Simulation summary

DFT-HSE06 gives Be2GaPN4 (space group I-42m) a calculated bandgap of 4.73 eV. DFT-HSE06 predicts that Rb2MgZn2Si2H10 (space group P-1) has a calculated bandgap of 3.01 eV.